First-principles data

Task: estimate the DFT (PBEsol) result for an ordered AlP0.8Sb0.2(010) slab (Cm) (4.0 Å film).
Answer: surface energy 0.7 J/m²

Q: What does HSE06 hybrid DFT give for a Zn2CdS3(10-10) slab (P31m) (17.5 Å film)?
A: The surface energy is 0.4 J/m².